Q: What does r2SCAN+rVV10 give for rhombohedral InSiS3 in R-3?
A: The crystal density is 3.66 g/cm³, the ΔE vs. competing phases is -4 meV atom⁻¹ and the E_coh is 4.06 eV atom⁻¹.

Task: estimate the G0W0 with spin-orbit coupling result for triclinic MoTe6O6F30 in P-1.
Answer: computed bandgap 5.38 eV